Computed values

Task: estimate the GFN1-xTB (tight binding) result for CoNi₃Si₈ in Cmmm, no. 65 (applied [100]–[001] shear of +2.25%).
Answer: elastic strain energy 0.201 meV per atom and τ_shear 0.177 GPa

Q: What does GGA-PBEsol give for Sc₃AlN₄ in C2/m, no. 12 (under biaxial strain of -1.6% in the (001) plane)?
A: The elastic strain energy is 8.381 meV per atom and the mean biaxial stress (tension positive) is -8.243 GPa.

Q: What does PET-MAD-S 1.6 (machine-learned potential) give for Pb₂SnTiO₆ in P4mm, no. 99 (ε_[110] = +1.2%, uniaxial)?
A: The elastic strain energy is 1.051 meV per atom and the σ (uniaxial, tension positive) is 2.130 GPa.

Q: What does GGA-PBE give for AgInAsCl in I212121 (+2% biaxial strain in the (001) plane, other dimensions held)?
A: The elastic strain energy is 3.516 meV per atom and the mean biaxial stress (tension positive) is 1.059 GPa.

Q: What does GGA-PBE give for WMo in Cmmm (+1.6% uniaxial strain along [001], other dimensions held) (remark: doubtful)?
A: The elastic strain energy is 5.581 meV per atom.

Task: estimate the GGA-PBEsol result for Sc₄AlN₅ in Immm, no. 71 (under biaxial strain of +4.5% in the (001) plane).
Answer: elastic strain energy 61.30 meV per atom and mean biaxial stress (tension positive) 19.30 GPa

Task: estimate the GGA-PBEsol result for Rh2O3 in R-3c (+1.5% biaxial strain in the (10-10) plane, other dimensions held) (remark: doubtful).
Answer: elastic strain energy 7.293 meV per atom

Task: estimate the GFN1-xTB (tight binding) result for GeSi₃ in P2/m, no. 10 ((100) biaxial strain, ε∥ = -2.4%, ε⊥ = 0).
Answer: elastic strain energy 17.18 meV per atom and mean biaxial stress (tension positive) -5.411 GPa

Task: estimate the PBE+D3(BJ) result for TaWSe₄ in Pmmn, no. 59 (ε_[001] = +2%, uniaxial).
Answer: elastic strain energy 3.837 meV per atom and σ (uniaxial, tension positive) 3.051 GPa

Q: What does PET-OMAD-S+D3(BJ) (machine-learned potential) give for Sc₅AlN₆ in C2/m, no. 12 (ε_[100] = +2.25%, uniaxial)?
A: The elastic strain energy is 6.496 meV per atom and the σ (uniaxial, tension positive) is 8.865 GPa.

Q: What does SCAN give for lithium chloride in P6₃mc, no. 186 (under biaxial strain of -1.6% in the (0001) plane)?
A: The elastic strain energy is 1.870 meV per atom and the mean biaxial stress (tension positive) is -0.731 GPa.

Q: What does MACE-MPA-0 (machine-learned potential) give for GST124 in R3̄m, no. 166 ([11̄00] axis strained by -2.25%, remaining dimensions unchanged)?
A: The elastic strain energy is 2.969 meV per atom and the σ (uniaxial, tension positive) is -1.420 GPa.